Computed values

[PBEsol on HSE06 geometries] GaN, P_N–Ca_Ga pair, charge 0, spin 1/2, about C3v symmetry, nucleus: Ga with 4 N at 1.91 to 2.01 Å, 5.11 Å from the atom with the most spin, mean of 3 alike: e²qQ/h for ⁶⁹Ga = 13.1 MHz, integrated spin magnetization in the atom's Voronoi volume = 0.001 electrons
[PBEsol on HSE06 geometries] beta-Ga2O3, H_i–Be_Ga pair, charge +1, spin 1/2, on the Ga site with 4 O at a mean 1.84 Å, about C1 symmetry, nucleus: Ga with 6 O at 1.91 to 2.11 Å, 2.11 Å from the atom with the most spin: e²qQ/h for ⁶⁹Ga = 12.1 MHz, integrated spin magnetization in the atom's Voronoi volume = -0.005 electrons